Computed values

PBEsol predicts that HfPtNi2Si4 (Pm) has a mean distance from the Hf site to its 13 nearest neighbours of 2.927 Å.